Computed values

r2SCAN meta-GGA gives hexagonal elemental silicon(10-10) [P63/mmc] (hexagonal-diamond structure, 19.9 Å slab, relaxed in the 1×1 cell, cut between atomic planes 2.21 Å apart, for the outermost Si atom) a vertical shift from the bulk lattice site (positive towards the vacuum) of 0.07 Å, a lateral atomic relaxation from the bulk-truncated position of 0.05 Å, a q_Bader of 0.26 e and a shortest Si-Si interatomic distance of 2.222 Å.

LAK on r2SCAN geometries predicts that a Zn atom (bonded to 4 O; 3.83 Å from the defect) at interstitial H (charge +1; as a hydroxyl; nearest metals Zn at 2.3 Å, Zn at 2.3 Å, Zn at 2.6 Å, Zn at 2.6 Å and Zn at 2.7 Å) in amorphous In-Zn-O with In:Zn = 1:5 (remark: such values missed their lab check; a learned potential made the glass) has a C_Q(⁶⁷Zn) of 6.1 MHz.

r2SCAN+rVV10 gives the band of the bend of OH bonded to Hf and Si (one mode per cell) at the reacting site after the step O-HfCl3* + Me2NNH2 → O-HfCl2(NHNMe2)* + HCl (earlier: HfCl4 binds at O-H and loses Cl as HCl) on α-cristobalite SiO2(101) with 4.9 single silanols per nm² (1.6 nm² cell) (remark: such values missed their lab check in r2SCAN+rVV10; the product may have lower forms) a harmonic frequency of 1034 cm⁻¹.

ωB97M-V/SMD//B3LYP-D4 gives aqueous AlCl2(H2O)-SbH2 (before any attack on the bond shown by the dash) a WBI of the Al–Sb bond to the leaving group of 0.93, an intrinsic atomic orbital partial charge on the central aluminum atom of 0.91 e, an IAO charge on the leaving Sb of 0.02 e, an E(HOMO) of -8.376 eV and a lowest unoccupied molecular orbital (LUMO) energy (state may be diffuse) of 0.508 eV.